Simulation summary

When In2AuTi (space group P4/mmm) is calculated with MACE-MPA-0 (machine-learned potential), the lowest optical phonon at the zone centre (negative if imaginary) is 46.88 cm⁻¹.
We ran r2SCAN on Al5CoRh4 (space group P4/mmm) and found that its magnetic moment is 0.05 μB/atom.
When Cd5S2Se2Te (space group C2/m) is calculated with LDA, the density of states within about 0.2 eV of the Fermi level is 0.162 states/eV per atom.
We ran TASK on Ge6HfSe8 (space group R-3) and found that its electron effective mass is 0.46 m_e.